Calculated properties

Within r2SCAN meta-GGA, TiSn2O6 in P42/mnm (gap: G0W0, wavelength: 589, thickness: 500) is found to have a calculated Kane energy at the minimum direct band gap of 0.00 eV.
InAsSe in Pnma, No. 62 (gap: HSE06, wavelength: 589, thickness: 500) was studied in r2SCAN meta-GGA, where its calculated Kane energy at the minimum direct band gap equals 0.02 eV.
HfV₂O₆ in Pbcn, No. 60 (gap: HSE06, wavelength: 589, thickness: 500) was studied in r2SCAN+U, where its calculated Kane energy at the minimum direct band gap equals 0.00 eV.
AgRhS₂ in P2₁/m, No. 11 (gap: HSE06, wavelength: 589, thickness: 500) was studied in r2SCAN meta-GGA, where its calculated Kane energy at the minimum direct band gap equals 1.03 eV.